First-principles data

Crystal & Space group & Method & ΔE$_{mix}$ vs. P63/mmc Sr and P63/mmc Mg [meV/atom] \\
\hline
Sr$_7$Mg & P$\bar{6}$m2 & DFT-r2SCAN & 50.91 \\